Calculated properties

According to DFT-PBEsol, oxygen atoms inserted at random interstitial positions in hexagonal vanadium disilicide (VSi2) (P6_222) (3.2 per 100 lattice sites) (remark: the interstitials may not be on their most stable site) has a d_min(O–O) of 3.50 Å, a shortest O–V distance of 1.95 Å, a shortest O–Si distance of 1.75 Å, a d_min(V–V) of 2.65 Å, a shortest V–Si distance of 2.39 Å and a d_min(Si–Si) of 2.34 Å.
At the DFT-PBEsol level, oxygen atoms inserted at random interstitial positions in cubic nickel monoaluminide (NiAl) (Pm-3m) (2.8 per 100 lattice sites) (remark: not fully relaxed) shows a d_min(O–O) of 2.49 Å, a shortest O–Al distance of 1.74 Å, a shortest O–Ni distance of 1.90 Å, a d_min(Al–Al) of 2.66 Å, a shortest Al–Ni distance of 2.28 Å and a d_min(Ni–Ni) of 2.38 Å.
According to DFT-PBEsol, randomly placed interstitial O atoms in Ir (Fm-3m) (12.0 per 100 lattice sites) has a d_min(O–O) of 2.48 Å, a shortest O–Ir distance of 1.92 Å and a d_min(Ir–Ir) of 2.43 Å.
According to DFT-PBEsol, randomly placed interstitial O atoms in Cu (Fm-3m) (2.9 per 100 lattice sites) has a d_min(O–O) of 2.56 Å, a shortest O–Cu distance of 1.85 Å and a d_min(Cu–Cu) of 2.37 Å.